wolframite-type magnesium tungsten oxide, bromine substitutional on oxygen (next to 1 W), 1 in 16 by r2SCAN+D3(BJ) => substitution energy 5.10 eV